When Ti3MgN4 (space group Cmmm, #65) is calculated with DFT-r2SCAN, the fluorine adsorption energy calculated with the r²SCAN functional is -1.591 eV.
When WC-type tantalum nitride(10-10) surface is calculated with DFT-r2SCAN, the fluorine adsorption energy calculated with the r²SCAN functional is -2.521 eV.
We ran DFT-r2SCAN on Zr8C3O2(100) surface (space group C2/m, #12) and found that its fluorine adsorption energy calculated with the r²SCAN functional is -3.269 eV.
We ran DFT-r2SCAN on Al2MnPu(100) surface (space group Cmcm, #63) (slab: large) and found that its fluorine adsorption energy calculated with the r²SCAN functional is -2.436 eV.
We ran DFT-r2SCAN on Ga4Zr5(10-10) surface (space group P63/mcm, #193) and found that its fluorine adsorption energy calculated with the r²SCAN functional is -2.803 eV.
When gamma′-AlCu3 is calculated with DFT-r2SCAN (remark: −1.01 eV on another face), the fluorine adsorption energy calculated with the r²SCAN functional is -0.62 eV.
We ran DFT-r2SCAN on the (111) surface of LaCo8Si5 (space group I4/mcm) (slab: large) and found that its fluorine adsorption energy calculated with the r²SCAN functional is -1.824 eV.
When zirconium nitride(10-10) surface (space group P63/mmc, #194) is calculated with DFT-r2SCAN, the fluorine adsorption energy calculated with the r²SCAN functional is -3.097 eV.